First-principles data

NaLaTc$_2$O$_8$ [I$\bar{4}$, no. 82] | r2SCAN | Tc–O nearest-neighbor distance 1.77 Å | La–O nearest-neighbor distance 2.49 Å | Na–O nearest-neighbor distance 2.52 Å
La$_3$YPd$_{12}$ [P4/mmm, no. 123] | r2SCAN | real part of the dielectric function at 633 nm 23 | imaginary relative permittivity (2nk) at 633 nm 17
Ag6SnTe4 [Fmm2] | r2SCAN+rVV10 | average net Bader charge per Ag atom 0.16 e | average net Bader charge per Sn atom 0.69 e | average net Bader charge per Te atom -0.41 e
PdVTe$_4$ [Cm, no. 8] | r2SCAN+rVV10 | tellurium 5p occupation number per atom 4.2 | centroid of the occupied Te 5p PDOS (E$_F$ = 0) -3.14 eV
VRh$_4$Zn$_2$Sn [P4/mmm, no. 123] | r2SCAN | size of the spin moment per vanadium atom with spin-orbit interaction included 1.31 μB
YFe$_3$(BO$_3$)$_4$ [P3$_1$21, no. 152] | r2SCAN+U | effective mass of holes in the a–b plane 4.0 m0 | effective hole mass along the crystallographic c axis 5.8 m0
ErCo2Ge2 [I4/mmm] | r2SCAN | N(E$_F$) 0.47 per eV per atom
RhInSn$_2$ [Cmcm, no. 63] | r2SCAN | formation energy from the elements -0.25 eV/atom